Calculated properties

PET-OMAD-S (machine-learned potential) gives Ge5Se3Te2 (C2/m) (at 1.5 GPa) a mean atomic volume of 22.6 A^3/atom.